Calculated properties

Pt$_5$Sc$_2$Ge (Pbam, No. 55), point defect Au$_{\mathrm{Pt}}$ (site 2 of 3), x_Au = 10%
functional: r²SCAN
density of states within about 0.4 eV of the Fermi energy: 0.431 states/eV per atom

ordered TaMoSe$_{3.5}$Te$_{0.5}$ (Pm, No. 6), neutral point defect Se$_{\mathrm{Mo}}$ (next to 6 Se), supercell of 24 atoms
functional: LDA
density of states within about 0.4 eV of the Fermi energy: 0.509 states/eV per atom

ordered LaGa$_{0.5}$Al$_{2.5}$ (Amm2, No. 38), point defect Cd$_{\mathrm{Ga}}$, 1/4 substitution
functional: GGA-PBEsol
energy of substitution: 0.73 eV

SnMnAg$_2$S$_4$ (I-42m, No. 121), point defect Co$_{\mathrm{Ag}}$, 1/8 substitution
functional: r²SCAN
energy of substitution: 0.38 eV

ordered Hf$_{0.5}$Zr$_{0.5}$STe (Cm, No. 8), atomically thin sheet, 2-layer stack
functional: rVV10
cleavage energy: 0.41 J m⁻²

Y8Ge5S (I-4), neutral Ge vacancy (site 1 of 2), 28-atom cell, from the pure elements
functional: GGA-PBEsol
energy of formation: 2.96 eV

Mg6Ga5Al (Immm), (001) surface, 19.2 Å film
functional: r²SCAN
remark: doubtful
WF: 3.75 eV

Pd$_2$Nb (Immm, No. 71), point defect In$_{\mathrm{Pd}}$, 1/18 substitution
functional: optB88-vdW
density of states within about 0.4 eV of the Fermi energy: 0.609 states/eV per atom

TaTi$_5$ (P2/m, No. 10)
functional: HSE
atomic volume: 17.5 Å³ per atom

Cu$_4$AgTi$_3$ (Pmm2, No. 25), neutral point defect Cu$_{\mathrm{Ag}}$, supercell of 32 atoms
functional: AM05
density of states within about 0.4 eV of the Fermi energy: 0.819 states/eV per atom

Cu$_3$TlSe$_2$, film, in (100) orientation,, roughly 14 Å in thickness, outermost Se sites occupied by S
functional: HSE12s
calculated band gap: 1.01 eV

La$_3$NOS$_2$ (C2/m, No. 12)
functional: vdW-DF
remark: doubtful
directional harmonic mean hole mass ⟨1/m$_h$*⟩⁻¹: 3.111 m_0

Pb$_3$SnSe$_2$Te$_2$ (Fmm2, No. 42)
functional: PBE0
remark: doubtful: it includes the strain energy of another functional's geometry
formation energy referenced to the Pmm2 phases of Pb$_2$SeTe and Sn$_2$SeTe: -9.059 meV per atom

BiPTe (Pnma)
functional: r²SCAN
density of states within about 0.4 eV of the Fermi energy: 0.184 states/eV per atom

ZnCd$_5$S$_3$Te$_3$ (Cm, No. 8), point defect In$_{\mathrm{Cd}}$ (site 2 of 5), 1/15 substitution
functional: r²SCAN
a-axis length: 16.15 Å
lattice parameter b: 4.380 Å
c: 10.24 Å
average of the 4 shortest interatomic distances from the doping site: 2.721 Å
change in average atomic volume: 0.988 %

Mn$_2$SCl$_2$ (C2/m, No. 12), neutral point defect V$_{\mathrm{Mn}}$, supercell of 30 atoms
functional: DSH
calculated max. energy gap near E$_F$: 3.042 eV
calculated energy of the lowest unoccupied state relative to the highest occupied state: 1.308 eV
net spin magnetic moment per cell: 3 μB
maximum local spin moment: 4.649 μB

HfY$_2$CaAs$_4$ (P2/m, No. 10)
functional: HSEsol
density of states within about 0.4 eV of the Fermi energy: 0.101 states/eV per atom

Mg2Ga (P63/mmc)
functional: PBEsol+D3(BJ)
calculated band gap: 0.00 eV

Mo$_3$ZrHf$_2$N$_6$ (P-62m, No. 189)
functional: N12
calculated band gap: 0.00 eV

Ni$_2$IrTiGe$_2$ (P4mm, No. 99)
functional: r²SCAN+rVV10
density of states within about 0.4 eV of the Fermi energy: 0.892 states/eV per atom

CuAgMg(0 0 1) surface (P4/nmm, No. 129), slab thickness = 10.0 Å
functional: GGA-PBEsol
calculated band gap: 0.00 eV

AlY$_3$ (Pm-3m, No. 221)
functional: LDA
density of states within about 0.2 eV of the Fermi energy: 1.242 states/eV per atom
average v$_F$: 2.912 10⁵ m/s

RbBeCl3 (Cmc21), neutral H interstitial, 30-atom cell
functional: PBEsol+D3(BJ)
net spin magnetic moment per cell: 1 μB
maximum local spin moment: 0.224 μB

B19 MoRh (Pmma), (100) surface, 6.6 Å film
functional: GGA-PBEsol
density of states within about 0.2 eV of the Fermi energy: 1.115 states/eV per atom

Zr$_6$MoHfO$_{16}$ (I222, No. 23)
functional: LDA
remark: doubtful: it includes the strain energy of another functional's geometry
formation energy referenced to the C222 phases of HfZr$_3$O$_8$ and MoZr$_3$O$_8$: 3.039 meV per atom

AlB2-type ZrB$_2$, point defect Ga$_{\mathrm{Zr}}$, 1/8 substitution
functional: LDA
energy of substitution: 5.40 eV

CdLiRbS$_2$ (I-4m2, No. 119), point defect Pd$_{\mathrm{Li}}$, 1/5 substitution
functional: GGA-PBEsol
net spin magnetic moment per cell: 1 μB
maximum local spin moment: 0.365 μB

YLa$_3$N$_4$ (Pm-3m, No. 221)
functional: HSE
remark: doubtful: it includes the strain energy of another functional's geometry
formation energy referenced to the Fm-3m phases of LaN and YN: 64.76 meV per atom

In$_7$Rh$_4$Y$_3$ (P-1, No. 2), neutral point defect In$_{\mathrm{i}}$, 28-atom supercell, referenced to the pure elements
functional: vdW-DF-cx
remark: doubtful: it includes the strain energy of another functional's geometry
energy of formation: 0.83 eV

Ni$_{11}$NaPt$_4$ (P4/mmm, No. 123), intermediate pair configuration
functional: GGA-PBEsol
density of states within about 0.4 eV of the Fermi energy: 1.403 states/eV per atom
spin polarisation of the electronic states near the Fermi level: -51.54 %
net spin magnetic moment per cell: 17.25 μB
maximum local spin moment: 0.806 μB
defect pairing energy (negative when pairing is favourable): -0.223 eV

ScAgZrSe4 (Imma), neutral Zr vacancy, 28-atom cell, from the pure elements
functional: vdW-DF-cx
remark: doubtful: it includes the strain energy of another functional's geometry
energy of formation: 6.67 eV

SnZnAg$_2$S$_4$ (I-42m, No. 121), point defect Pb$_{\mathrm{Sn}}$, 1/4 substitution
functional: HSE
calculated max. energy gap near E$_F$: 0.955 eV
calculated energy of the lowest unoccupied state relative to the highest occupied state: 0.955 eV